DFT results

Q: What does B2GP-PLYP-D3(BJ)//ωB97X-D3(BJ) give for the gas-phase dissociative ionization e⁻ + Sn(OtBu)4 → Sn(OtBu)3 + OtBu⁺ (rearranged) + 2 e⁻ (remark: not checked against measurements)?
A: The thermodynamic threshold (T = 0 K) is 9.25 eV.

Q: What does ωB97M-V//ωB97X-D3(BJ) give for the gas-phase dissociative ionization e⁻ + SnOCl2 → SnCl2 + O⁺ + 2 e⁻ (remark: not checked against measurements)?
A: The thermodynamic threshold (T = 0 K) is 15.97 eV.

Task: estimate the r²SCAN-D4//ωB97X-D3(BJ) result for dissociative electron ionisation of an isolated GaI3 molecule into GaI2⁺, atomic iodine and 2 outgoing electrons (remark: not checked against measurements).
Answer: thermodynamic threshold (T = 0 K) 10.23 eV

Q: What does B2GP-PLYP-D3(BJ)//ωB97X-D3(BJ) give for the gas-phase dissociative ionization e⁻ + MeSO3H → CH3SO2 + OH⁺ + 2 e⁻ (parent molecule: methanesulfonic acid) (remark: not checked against measurements)?
A: The thermodynamic threshold (T = 0 K) is 16.58 eV.

Task: estimate the ωB97M-V//ωB97X-D3(BJ) result for the gas-phase dissociative ionization e⁻ + HfCp2(NH2) → HfCp(NH2) + Cp⁺ + 2 e⁻ (remark: not checked against measurements; spin-contaminated).
Answer: thermodynamic threshold (T = 0 K) 12.94 eV

Task: estimate the r²SCAN-D4//ωB97X-D3(BJ) result for the gas-phase dissociative electron attachment e⁻ + Ta(NtBu)(NH2)3 → Ta(NH2)3 + NtBu⁻ (remark: not checked against measurements).
Answer: thermodynamic threshold (T = 0 K) 5.85 eV

Task: estimate the PBE0-D3(BJ)//ωB97X-D3(BJ) result for the gas-phase dissociative ionization e⁻ + SiHMe3 → SiMe3 + H⁺ + 2 e⁻ (remark: not checked against measurements).
Answer: thermodynamic threshold (T = 0 K) 17.43 eV

Q: What does r²SCAN-D4//ωB97X-D3(BJ) give for the gas-phase dissociative electron attachment e⁻ + BMeCl2 → BMeCl + Cl⁻ (remark: not checked against measurements)?
A: The thermodynamic threshold (T = 0 K) is 1.51 eV.

Q: What does ωB97M-V//ωB97X-D3(BJ) give for the gas-phase dissociative electron attachment e⁻ + HfBr(NMe2)3 → HfBr(NMe2)2 + NMe2⁻ (remark: not checked against measurements)?
A: The thermodynamic threshold (T = 0 K) is 3.79 eV.

Task: estimate the CCSD(T)//ωB97X-D3(BJ) result for the gas-phase dissociative electron attachment e⁻ + RhH(CO) → Rh(CO)⁻ + H (remark: not checked against measurements; some of this molecule's thresholds have a large triples correction).
Answer: thermodynamic threshold (T = 0 K) 1.42 eV

Task: estimate the B2GP-PLYP-D3(BJ)//ωB97X-D3(BJ) result for the gas-phase dissociative ionization e⁻ + Bi(SH)2 → Bi(SH) + SH⁺ + 2 e⁻ (remark: not checked against measurements).
Answer: thermodynamic threshold (T = 0 K) 12.27 eV

Q: What does r²SCAN-D4//ωB97X-D3(BJ) give for the gas-phase dissociative ionization e⁻ + Hf(NH2)(NMe2)2 → Hf(NMe2)2 + NH2⁺ + 2 e⁻ (remark: not checked against measurements)?
A: The thermodynamic threshold (T = 0 K) is 15.60 eV.

Task: estimate the ωB97M-V//ωB97X-D3(BJ) result for the gas-phase dissociative ionization e⁻ + Co(CO)2(NO)(CNMe) → Co(CO)2(CNMe) + NO⁺ + 2 e⁻ (CNMe: methyl isocyanide) (remark: not checked against measurements; spin-contaminated).
Answer: thermodynamic threshold (T = 0 K) 10.99 eV

Q: What does r²SCAN-D4//ωB97X-D3(BJ) give for the gas-phase dissociative electron attachment e⁻ + SiMe(SiH3) → SiMe⁻ + SiH3 (remark: not checked against measurements)?
A: The thermodynamic threshold (T = 0 K) is 1.40 eV.

Q: What does CCSD(T)//ωB97X-D3(BJ) give for the gas-phase dissociative ionization e⁻ + ZrCl(NMe2) → Zr(NMe2)⁺ (rearranged) + Cl + 2 e⁻ (remark: not checked against measurements; a ground state's spin is unsure)?
A: The thermodynamic threshold (T = 0 K) is 10.95 eV.

Q: What does r²SCAN-D4//ωB97X-D3(BJ) give for the appearance of I⁺ from gaseous PbI3 under electron impact (co-products: PbI2 + 2 e⁻) (remark: not checked against measurements)?
A: The thermodynamic threshold (T = 0 K) is 11.15 eV.

Q: What does PBE0-D3(BJ)//ωB97X-D3(BJ) give for the gas-phase dissociative electron attachment e⁻ + SiH3(CH2SiMe3) → SiH2(CH2SiMe3) + H⁻ (remark: not checked against measurements)?
A: The thermodynamic threshold (T = 0 K) is 3.10 eV.

Q: What does ωB97M-V//ωB97X-D3(BJ) give for dissociative electron attachment to gas-phase Si(NCO)3 producing Si(NCO)2⁻ and NCO (remark: not checked against measurements)?
A: The thermodynamic threshold (T = 0 K) is 1.97 eV.

Task: estimate the B2GP-PLYP-D3(BJ)//ωB97X-D3(BJ) result for the appearance of O⁺ from gaseous WOCl4(OH2) under electron impact (co-products: WCl4(OH2) + 2 e⁻) (remark: not checked against measurements).
Answer: thermodynamic threshold (T = 0 K) 19.97 eV

Q: What does B2GP-PLYP-D3(BJ)//ωB97X-D3(BJ) give for the O-loss channel forming RuBr2⁻ in DEA to gaseous RuOBr2 (remark: not checked against measurements; a ground state's spin is unsure)?
A: The thermodynamic threshold (T = 0 K) is 2.03 eV.

Task: estimate the ωB97M-V//ωB97X-D3(BJ) result for the gas-phase dissociative electron attachment e⁻ + Zr(vinyl)Cl3 → Zr(vinyl)Cl2 + Cl⁻ (remark: not checked against measurements).
Answer: thermodynamic threshold (T = 0 K) 1.30 eV

Task: estimate the r²SCAN-D4//ωB97X-D3(BJ) result for the gas-phase ion-pair formation e⁻ + MgCp(SMe) → Mg(SMe)⁺ + Cp⁻ + e⁻ (remark: not checked against measurements).
Answer: thermodynamic threshold (T = 0 K) 8.85 eV

Task: estimate the B2GP-PLYP-D3(BJ)//ωB97X-D3(BJ) result for the gas-phase dissociative ionization e⁻ + H3PO3 → HOPHO⁺ + OH + 2 e⁻ (parent molecule: phosphonic acid) (remark: not checked against measurements).
Answer: thermodynamic threshold (T = 0 K) 13.24 eV

Q: What does PBE0-D3(BJ)//ωB97X-D3(BJ) give for the gas-phase dissociative electron attachment e⁻ + Si(NMe2)(OMe) → Si(OMe)⁻ + NMe2 (remark: not checked against measurements)?
A: The thermodynamic threshold (T = 0 K) is 3.24 eV.